Formula, Theory, Remark, Result
film of BN(0001) (P6_3/mmc) on BaAu2P4(011) (Fddd), r2SCAN+rVV10, -, work of interfacial separation 0.31 J/m^2; minimum atom–atom distance between film and substrate 3.23 angstrom; dipole-induced potential shift at the interface -0.53 eV
film of TiSi2(001) (Fddd) on MnPd(110) (P4/mmm), r2SCAN+rVV10, -, work of interfacial separation 3.13 J/m^2; minimum atom–atom distance between film and substrate 2.36 angstrom; contact potential difference Φ(film) − Φ(substrate) -0.46 eV
film of PtAl(100) (P2_13) on NbRu(110) (P4/mmm), r2SCAN+rVV10, -, work of interfacial separation 3.70 J/m^2; minimum atom–atom distance between film and substrate 2.47 angstrom; contact potential difference Φ(film) − Φ(substrate) 0.03 eV
film of HfW2(110) (Fd-3m) on FeP2(010) (Pnnm), r2SCAN+rVV10, this method failed a lab check: work of separation, work of interfacial separation 4.11 J/m^2
film of BaB2O4(11-20) (R3c) on LaSeF(0001) (P6_3/mmc), r2SCAN+rVV10, -, work of interfacial separation 1.31 J/m^2; minimum atom–atom distance between film and substrate 2.49 angstrom; dipole-induced potential shift at the interface -0.56 eV
film of Si3N4(10-10) (P6_3/m) on BAs(110) (F-43m), r2SCAN+rVV10, -, work of interfacial separation 1.49 J/m^2; minimum atom–atom distance between film and substrate 1.42 angstrom; dipole-induced potential shift at the interface 0.14 eV
film of Ba2PdF6(100) (Cmce) on FeGa3(001) (P4_2/mnm), r2SCAN+rVV10, -, work of interfacial separation 0.80 J/m^2; minimum atom–atom distance between film and substrate 1.92 angstrom; dipole-induced potential shift at the interface 0.67 eV
film of Na3Sb(0001) (P6_3/mmc) on CaSnO3(0001) (R-3), r2SCAN+rVV10, -, work of interfacial separation 1.19 J/m^2; minimum atom–atom distance between film and substrate 2.46 angstrom; dipole-induced potential shift at the interface 1.80 eV
film of PdAs2(110) (Pa-3) on Bi2O2Te(103) (I4/mmm), r2SCAN+rVV10, this method failed a lab check: work of separation, work of interfacial separation 0.82 J/m^2
P42/mnm IrO2(100) on R-3c LaCuO3(10-14), r2SCAN+rVV10, -, work of interfacial separation 3.23 J/m^2; minimum atom–atom distance between film and substrate 1.89 angstrom; contact potential difference Φ(film) − Φ(substrate) 0.21 eV
Im-3m Ta(111) on P21/m In6S7(001), r2SCAN+rVV10, this method failed a lab check: work of separation, work of interfacial separation 3.01 J/m^2
Ga(010) on Si2N2O(110) (sinoite structure), r2SCAN+rVV10, this method failed its lab check, work of separation (WoS) 1.63 J/m^2; Wad (capped at 2γ_metal) 1.63 J/m^2; contact angle 76 deg
film of MoO2(100) (P4_2/mnm) on Pt3Si(110) (C2/m), r2SCAN+rVV10, -, work of interfacial separation 1.86 J/m^2; minimum atom–atom distance between film and substrate 1.65 angstrom; contact potential difference Φ(film) − Φ(substrate) 0.77 eV
film of Os(10-10) (P6_3/mmc) on La2O3(01-11) (P-3m1), r2SCAN+rVV10, this method failed a lab check: work of separation, work of interfacial separation 1.56 J/m^2
film of Mn2Au(001) (I4/mmm) on HfZrO4(001) (P-1) [baddeleyite (001)], r2SCAN+rVV10, this method failed a lab check: work of separation, work of interfacial separation 1.46 J/m^2
Co(0001) deposited on MoN(10−11), r2SCAN+rVV10, this method failed its lab check, work of separation (WoS) 3.42 J/m^2; Wad (capped at 2γ_metal) 3.42 J/m^2; contact angle 70 deg